Calculated properties

Q: What does r²SCAN give for SrNbF₇ [P2₁/m]?
A: The low-frequency dielectric constant is 8.8.

Task: estimate the r2SCAN and r2SCAN+rVV10 result for Ga2Te5 [C2/m].
Answer: low-frequency dielectric constant 30.4

Q: What does r²SCAN give for Cu₂MgGeSe₄ [I4̄2m]?
A: The low-frequency dielectric constant is 11.6.

Task: estimate the r2SCAN+U and HSE06 result for brownmillerite Ca₂Cr₂O₅.
Answer: low-frequency dielectric constant 13.7

Q: What does r2SCAN+U+rVV10 and HSE06 give for Ni(N2H5)2(SO4)2 [P-1]?
A: The low-frequency dielectric constant is 6.1.

Q: What does r2SCAN+U and HSE06 give for CrMoO3 [R-3]?
A: The low-frequency dielectric constant is 11.5.

Task: estimate the r²SCAN result for CsKNi(CN)₄ [C2/c].
Answer: low-frequency dielectric constant 5.6

Task: estimate the r2SCAN+U and HSE06 result for ScCrV₂O₆ [P1].
Answer: low-frequency dielectric constant 14.8

Task: estimate the r²SCAN result for Sr2NbN3 [C2/c].
Answer: low-frequency dielectric constant 14.8

Q: What does r2SCAN and r2SCAN+rVV10 give for MgHg₂Se₃ [Imm2]?
A: The low-frequency dielectric constant is 15.8.

Task: estimate the r²SCAN result for Suzuki phase Li₆MgBr₈.
Answer: low-frequency dielectric constant 12.1

Q: What does r²SCAN give for Sm₂Ta₂O₇Cl₂ [C2/m]?
A: The low-frequency dielectric constant is 22.5.

Task: estimate the r²SCAN result for CaSnF₆ [Fm3̄m] (remark: has imaginary modes).
Answer: low-frequency dielectric constant 4.5

Task: estimate the r²SCAN result for AuRhS2 [R-3m].
Answer: low-frequency dielectric constant 12.8

Q: What does r2SCAN and HSE06 give for MgMnCr4Se8 [F-43m]?
A: The low-frequency dielectric constant is 10.6.

Task: estimate the r2SCAN+U and PBEsol+U result for CeVO3 [P21/c].
Answer: low-frequency dielectric constant 24.4